Crystal	Symmetry	Method	Result
HfVIr	Imma	r²SCAN	interband part of Im ε(ω) at a photon energy of 3 eV 20; interband part of Im ε(ω) at a photon energy of 5 eV 11
LaRhPdGa<sub>2</sub> intermetallic	P4/nmm, No. 129	r²SCAN	interband part of Im ε(ω) at a photon energy of 0.5 eV 71; interband part of Im ε(ω) at a photon energy of 0.75 eV 57; interband part of Im ε(ω) at a photon energy of 1 eV 43; interband part of Im ε(ω) at a photon energy of 1.25 eV 32; interband part of Im ε(ω) at a photon energy of 1.5 eV 22; interband part of Im ε(ω) at a photon energy of 2 eV 18
scandium palladium oxide (Sc<sub>2</sub>PdO)	C2/m, No. 12	r²SCAN	interband part of Im ε(ω) at a photon energy of 3 eV 5.9; interband part of Im ε(ω) at a photon energy of 5 eV 6.2
Ca2Au3In	Fmmm	r²SCAN	interband part of Im ε(ω) at a photon energy of 0.5 eV 50; interband part of Im ε(ω) at a photon energy of 0.75 eV 31; interband part of Im ε(ω) at a photon energy of 1 eV 19; interband part of Im ε(ω) at a photon energy of 1.25 eV 15; interband part of Im ε(ω) at a photon energy of 1.5 eV 19; interband part of Im ε(ω) at a photon energy of 2 eV 9.1
dysprosium chromium germanide (DyCr<sub>2</sub>Ge<sub>2</sub>)	I4/mmm, No. 139	r²SCAN	interband part of Im ε(ω) at a photon energy of 0.5 eV 14; interband part of Im ε(ω) at a photon energy of 0.75 eV 31; interband part of Im ε(ω) at a photon energy of 1 eV 26; interband part of Im ε(ω) at a photon energy of 1.25 eV 14; interband part of Im ε(ω) at a photon energy of 1.5 eV 11; interband part of Im ε(ω) at a photon energy of 2 eV 23
GdIn intermetallic	P4/mmm, No. 123	r²SCAN	interband part of Im ε(ω) at a photon energy of 3 eV 13; interband part of Im ε(ω) at a photon energy of 5 eV 7.1
Y<sub>3</sub>RuIn<sub>3</sub>Sn<sub>2</sub> intermetallic	P-62m, No. 189	r²SCAN	interband part of Im ε(ω) at a photon energy of 0.5 eV 14; interband part of Im ε(ω) at a photon energy of 0.75 eV 19; interband part of Im ε(ω) at a photon energy of 1 eV 25; interband part of Im ε(ω) at a photon energy of 1.25 eV 18; interband part of Im ε(ω) at a photon energy of 1.5 eV 23; interband part of Im ε(ω) at a photon energy of 2 eV 17
Sr<sub>5</sub>Pt<sub>2</sub>Ag intermetallic	I4/mcm, No. 140	r²SCAN	interband part of Im ε(ω) at a photon energy of 0.5 eV 50; interband part of Im ε(ω) at a photon energy of 0.75 eV 32; interband part of Im ε(ω) at a photon energy of 1 eV 28; interband part of Im ε(ω) at a photon energy of 1.25 eV 20; interband part of Im ε(ω) at a photon energy of 1.5 eV 17; interband part of Im ε(ω) at a photon energy of 2 eV 10
Sr<sub>2</sub>Ca<sub>2</sub>Pd<sub>3</sub> intermetallic	C2/m, No. 12	r²SCAN	interband part of Im ε(ω) at a photon energy of 3 eV 5.6; interband part of Im ε(ω) at a photon energy of 5 eV 3.5
NiNTe	P2<sub>1</sub>/c, No. 14	r2SCAN+rVV10	interband part of Im ε(ω) at a photon energy of 3 eV 3.0; interband part of Im ε(ω) at a photon energy of 5 eV 5.3
Mo<sub>2</sub>RhPd intermetallic	P4/mmm, No. 123	r²SCAN	interband part of Im ε(ω) at a photon energy of 3 eV 23; interband part of Im ε(ω) at a photon energy of 5 eV 9.0
calcium copper zinc germanide (CaCuZnGe<sub>2</sub>)	I-4m2, No. 119	r²SCAN	interband part of Im ε(ω) at a photon energy of 3 eV 19; interband part of Im ε(ω) at a photon energy of 5 eV 8.8
Ca<sub>3</sub>Au<sub>8</sub>In intermetallic	R3m, No. 160	r²SCAN	interband part of Im ε(ω) at a photon energy of 0.5 eV 141; interband part of Im ε(ω) at a photon energy of 0.75 eV 70; interband part of Im ε(ω) at a photon energy of 1 eV 41; interband part of Im ε(ω) at a photon energy of 1.25 eV 30; interband part of Im ε(ω) at a photon energy of 1.5 eV 18; interband part of Im ε(ω) at a photon energy of 2 eV 9.6
Ba<sub>8</sub>RhPt<sub>3</sub> intermetallic	R-3m, No. 166	r2SCAN+rVV10	interband part of Im ε(ω) at a photon energy of 3 eV 5.4; interband part of Im ε(ω) at a photon energy of 5 eV 3.9
cerium plutonium oxide (CePu<sub>2</sub>O<sub>4</sub>)	Fd-3m, No. 227	r2SCAN+U	interband part of Im ε(ω) at a photon energy of 3 eV 2.1; interband part of Im ε(ω) at a photon energy of 5 eV 1.4
palladium gold arsenide (Pd<sub>4</sub>AuAs)	C2/m, No. 12	r²SCAN	interband part of Im ε(ω) at a photon energy of 3 eV 11; interband part of Im ε(ω) at a photon energy of 5 eV 6.6
calcium copper silicide (Ca<sub>2</sub>CuSi)	R3m, No. 160	r2SCAN+rVV10	interband part of Im ε(ω) at a photon energy of 0.5 eV 25; interband part of Im ε(ω) at a photon energy of 0.75 eV 31; interband part of Im ε(ω) at a photon energy of 1 eV 36; interband part of Im ε(ω) at a photon energy of 1.25 eV 19; interband part of Im ε(ω) at a photon energy of 1.5 eV 11; interband part of Im ε(ω) at a photon energy of 2 eV 7.1
Ni<sub>2</sub>IrPd intermetallic	R-3m, No. 166	r²SCAN	interband part of Im ε(ω) at a photon energy of 3 eV 13; interband part of Im ε(ω) at a photon energy of 5 eV 5.4
magnesium gold arsenide (MgAuAs)	F-43m, No. 216	r²SCAN	interband part of Im ε(ω) at a photon energy of 3 eV 13; interband part of Im ε(ω) at a photon energy of 5 eV 12
Ag<sub>5</sub>ZnGa<sub>8</sub> intermetallic	I-4, No. 82	r²SCAN	interband part of Im ε(ω) at a photon energy of 0.5 eV 192; interband part of Im ε(ω) at a photon energy of 0.75 eV 125; interband part of Im ε(ω) at a photon energy of 1 eV 84; interband part of Im ε(ω) at a photon energy of 1.25 eV 66; interband part of Im ε(ω) at a photon energy of 1.5 eV 49; interband part of Im ε(ω) at a photon energy of 2 eV 24
Ba<sub>2</sub>Pd<sub>3</sub>Sn<sub>4</sub>Bi intermetallic	P-4m2, No. 115	r²SCAN	interband part of Im ε(ω) at a photon energy of 0.5 eV 65; interband part of Im ε(ω) at a photon energy of 0.75 eV 42; interband part of Im ε(ω) at a photon energy of 1 eV 35; interband part of Im ε(ω) at a photon energy of 1.25 eV 24; interband part of Im ε(ω) at a photon energy of 1.5 eV 20; interband part of Im ε(ω) at a photon energy of 2 eV 14
one-dimensional long-period superstructure PdCu<sub>3</sub>	P4/mmm, No. 123	r²SCAN	interband part of Im ε(ω) at a photon energy of 3 eV 9.5; interband part of Im ε(ω) at a photon energy of 5 eV 5.2
SrBi<sub>2</sub>Cu<sub>2</sub>O<sub>4</sub>Se<sub>2</sub>	I4/mmm, No. 139	r2SCAN+rVV10	interband part of Im ε(ω) at a photon energy of 0.5 eV 14; interband part of Im ε(ω) at a photon energy of 0.75 eV 11; interband part of Im ε(ω) at a photon energy of 1 eV 7.7; interband part of Im ε(ω) at a photon energy of 1.25 eV 2.1; interband part of Im ε(ω) at a photon energy of 1.5 eV 0.67; interband part of Im ε(ω) at a photon energy of 2 eV 0.92
La<sub>3</sub>Zn<sub>3</sub>Ga<sub>8</sub> intermetallic	C2/m, No. 12	r²SCAN	interband part of Im ε(ω) at a photon energy of 3 eV 17; interband part of Im ε(ω) at a photon energy of 5 eV 6.9